Computed values

With PBE, we obtain for PbTi2SnO6 (P4/mmm) (remark: doubtful) a m_e* of 0.69 m0.
With PBEsol, we obtain for 21R-SiC (+1.6% (101̄0) biaxial strain) a c of 53.74 Å, a theoretical density of 3.132 g/cc, a mean distance to the closest neighbouring atom of 1.892 Å, a minimum first-shell coordination distance d_min of C of 1.891 Å, a largest C–ligand distance in the first coordination shell of 1.920 Å and an out-of-plane strain normal to (101̄0) of -0.531 %. As measured, unstrained SiC (21R (ccchcch stacking), R3m) has a = 3.073, c = 52.78 Å (hexagonal axes). As measured, unstrained SiC (4-layer polytype, P63mc) has a density of 3.21 g/cm³ (ceramic, sintered, mixed 4H/6H, powder with 0.6 wt% O).
With LDA, we obtain for a freestanding sheet of VSnSe₄ (+2% uniaxial strain along the shortest lattice vector, other dimensions fixed) a DOS within ~0.2 eV of E_F of 0.469 states/eV per atom.
Calculations on BiAlO₃ (No. 160) (at p = 2.5 GPa) with PET-OMAD-S (machine-learned potential) yield a relative enthalpy ΔH vs. the R3c polymorph of 12.35 meV/atom.
With r2SCAN, we obtain for HfNb₅CN₅ (No. 156) (at p = 12 GPa) an a-axis lattice constant of 3.107 Å, a c of 15.19 Å, a theoretical density of 9.477 g/cc, a mean distance to the closest neighbouring atom of 2.176 Å, a minimum first-shell coordination distance d_min of Hf of 2.176 Å and a largest Hf–ligand distance in the first coordination shell of 2.199 Å.
With PBE, we obtain for delafossite AuAlO₂ (No. 166) a hole eff. mass (directional harmonic avg.) of 0.455 m0, a VRH shear modulus G of 72.00 GPa, a Young's modulus (Voigt–Reuss–Hill average) of 189.3 GPa, a C11 of 289.4 GPa and a C12 of 90.21 GPa.
With AM05, we obtain for SrNi2Ge2 (I4/mmm) a volume per atom of 17.4 Å³ per atom.
Calculations on In3Al2P3As2 (Cm) (-1.5% biaxial strain in the (001) plane) with PBEsol yield a theoretical minimum vertical band gap of 0.913 eV.
Calculations on SnCdS2 (P4/mmm) (+2% uniaxial strain along [100]) with PBEsol+SOC yield a DOS within ~0.2 eV of E_F of 0.191 states/eV per atom and a Fermi velocity averaged over the Fermi surface of 6.443 10⁵ m/s.
Calculations on anhydrite (CaSO₄) (-1.5% (010) biaxial strain) with PBEsol yield a minimum optical phonon frequency ω_min at the Γ point (imaginary modes negative) of 53.61 cm⁻¹, an orientationally averaged electronic relative permittivity ε_r,∞ of 2.773 and a zero-frequency electronic refractive index (directional average) of 1.665. Experiment gives unstrained CaSO4 (anhydrite, Cmcm) an electronic permittivity of 2.5 (polycrystal, at optical frequencies) and a refractive index of 1.569 (at 589 nm).
With PBEsol, we obtain for AgBiO₃ (No. 148) (-0.8% (0001) biaxial strain) an a-axis lattice constant of 5.657 Å, a c of 15.56 Å, a theoretical density of 8.427 g/cc, a mean distance to the closest neighbouring atom of 2.167 Å, a minimum first-shell coordination distance d_min of Bi of 2.135 Å and a largest Bi–ligand distance in the first coordination shell of 2.192 Å. Experimentally, unstrained AgBiO3 (ilmenite-type, R-3) has a = 5.641, c = 16.118 Å (296 K, neutron powder diffraction) and a density of 8.18 g/cm³ (296 K, from unit cell, neutron powder diffraction).
Calculations on ordered HgS₀.₆Se₀.₄ (No. 160) (in the Cd₅S₃Se₂ lattice) with PBE yield a mean distance to the closest neighbouring atom of 2.589 Å and an avg. NN distance at the Hg site (4 neighbors) of 2.617 Å.